an isolated pair of neutral Br and Re atoms, lowest electronic state found, spin-unrestricted
functional: scalar-relativistic MP2
remark: unlike r2SCAN's
net number of unpaired spins at a separation of 1.5 Å: 0.00

free pair of neutral fluorine and bismuth atoms, lowest-energy spin-unrestricted solution found
functional: scalar-relativistic LDA
remark: unlike r2SCAN's
net number of unpaired spins at a separation of 0.25 Å: 2
net number of unpaired spins at a separation of 0.35 Å: 2

free pair of neutral yttrium and bismuth atoms, lowest-energy spin-unrestricted solution found
functional: scalar-relativistic r2SCAN
net number of unpaired spins at a separation of 0.8 Å: 2
net number of unpaired spins at a separation of 0.9 Å: 2
net number of unpaired spins at a separation of 1 Å: 2
net number of unpaired spins at a separation of 1.1 Å: 2
net number of unpaired spins at a separation of 1.2 Å: 2
net number of unpaired spins at a separation of 1.3 Å: 2

free pair of neutral tantalum and bismuth atoms, lowest-energy spin-unrestricted solution found
functional: scalar-relativistic CCSD(T)
remark: unlike r2SCAN's
net number of unpaired spins at a separation of 2 Å: 0.00
net number of unpaired spins at a separation of 2.2 Å: 0.00
net number of unpaired spins at a separation of 2.4 Å: 0.00

free pair of neutral helium and gallium atoms, lowest-energy spin-unrestricted solution found
functional: scalar-relativistic LDA
remark: unlike r2SCAN's
net number of unpaired spins at a separation of 0.5 Å: 1

free pair of neutral aluminum and iron atoms, lowest-energy spin-unrestricted solution found
functional: scalar-relativistic MP2
remark: unlike r2SCAN's
net number of unpaired spins at a separation of 1.4 Å: 1
net number of unpaired spins at a separation of 1.5 Å: 5

free pair of neutral germanium and palladium atoms, lowest-energy spin-unrestricted solution found
functional: scalar-relativistic r2SCAN
net number of unpaired spins at a separation of 0.7 Å: 2
net number of unpaired spins at a separation of 0.8 Å: 2
net number of unpaired spins at a separation of 0.9 Å: 2
net number of unpaired spins at a separation of 1 Å: 2
net number of unpaired spins at a separation of 1.1 Å: 2
net number of unpaired spins at a separation of 1.2 Å: 2

free pair of neutral argon and gallium atoms, lowest-energy spin-unrestricted solution found
functional: scalar-relativistic r2SCAN
net number of unpaired spins at a separation of 0.5 Å: 1
net number of unpaired spins at a separation of 0.6 Å: 1
net number of unpaired spins at a separation of 0.7 Å: 1
net number of unpaired spins at a separation of 0.8 Å: 1
net number of unpaired spins at a separation of 0.9 Å: 1
net number of unpaired spins at a separation of 1 Å: 1